Ba2PtCu (space group R3m)
functional: PBEsol + spin-orbit coupling
bulk resistivity at room temperature: 43.0 micro-ohm cm

SrHfVO5 (space group C2/c)
functional: r²SCAN+U and HSE06
electronic contribution to the dielectric constant: 3.83
ionic dielectric constant: 21.0
optical index n: 1.96
optical birefringence: 0.086
below-gap reflectance: 0.105
electronic polarizability: 13.1 Å³ per formula unit

In3GaO6 (space group Ia-3), holes
functional: r²SCAN + spin-orbit coupling
maximum power factor divided by relaxation time at 300 K: 17 ×10¹⁰ W/(m K² s)
maximum power factor divided by relaxation time at 600 K: 20 ×10¹⁰ W/(m K² s)
maximum power factor divided by relaxation time at 900 K: 19 ×10¹⁰ W/(m K² s)

monoclinic SrLaI4 (space group C2/c), hole carriers
functional: r²SCAN + spin-orbit coupling
remark: The undoped crystal's own electrons and holes change the coefficient by 10 μV/K or more up to 10²⁰ per cm³ at 300 K, up to 10²⁰ at 600 K and up to 10²⁰ at 900 K, and the second set's often at heavier doping and lower temperature too. Those values hang on the overlap, and on giving electrons and holes the same relaxation time. r2SCAN can close a real gap
Seebeck coefficient at 600 K and a carrier concentration of 1e+18 cm⁻³: 13 μV K⁻¹
Seebeck coefficient at 600 K and a carrier concentration of 1e+19 cm⁻³: 14 μV K⁻¹
Seebeck coefficient at 600 K and a carrier concentration of 1e+20 cm⁻³: 21 μV K⁻¹
Seebeck coefficient at 600 K and a carrier concentration of 1e+21 cm⁻³: 1 μV K⁻¹

orthorhombic Pt3Si (space group Pnma)
functional: DFT (r2SCAN)
Pt-projected ⟨ωph⟩: 104 cm⁻¹
Si-projected ⟨ωph⟩: 315 cm⁻¹

rhombohedral MgS (magnesium sulfide) (space group R3m)
functional: DFT (r2SCAN)
electronic contribution to the dielectric constant: 3.76
ionic dielectric constant: 2.51
optical index n: 1.94
optical birefringence: 0.007
below-gap reflectance: 0.102
electronic polarizability: 5.19 Å³ per formula unit
observed: MgS (B1, Fm-3m): refractive index = 2.271 (at 589 nm); MgS (rock-salt, Fm-3m): electronic permittivity = 5.11

SrCa(O2)2 (space group C2), holes
functional: r²SCAN + spin-orbit coupling
maximum power factor divided by relaxation time at 300 K: 9.5 ×10¹⁰ W/(m K² s)
maximum power factor divided by relaxation time at 600 K: 25 ×10¹⁰ W/(m K² s)
maximum power factor divided by relaxation time at 900 K: 32 ×10¹⁰ W/(m K² s)

hexagonal dysprosium hydroxide (space group P6_3/m)
functional: DFT (r2SCAN)
rms vibrational amplitude of dysprosium along a single axis at T = 298 K: 0.075 Å
rms vibrational amplitude of oxygen along a single axis at T = 298 K: 0.094 Å
rms vibrational amplitude of hydrogen along a single axis at T = 298 K: 0.186 Å